At the GGA-PBEsol level, Ag_2 on clean RuAl(110) (most stable flat-lying geometry) shows a shortest Ag-Ag distance within the cluster of 2.86 Å, a shortest distance to a surface Ru atom of 2.62 Å, a net Bader charge on the cluster of -0.21 e, a net Hirshfeld spin moment on the cluster of 0.0 μB and an adhesion energy against the free cluster frozen in this shape (positive if bound) of 4.15 eV.